Task: estimate the PBE result for K2ReI6 (P21/c).
Answer: ΔEf -0.65 eV atom⁻¹

Task: estimate the r²SCAN result for BaSrGdNbO6 (F-43m).
Answer: ΔEf -3.29 eV atom⁻¹